monoclinic ZrO2 (P21/c), La on Zr's site next to Ti on Zr's site, charge 0, spin 1/2, about C1 symmetry, nucleus: Zr with 7 O at 2.01 to 2.35 Å, 2.16 Å from the atom with the most spin
functional: r²SCAN on HSE06 geometries
remark: a lower, rearranged state exists
CQ(⁹¹Zr): -24.8 MHz
Voronoi spin population of the atom: -0.005 electrons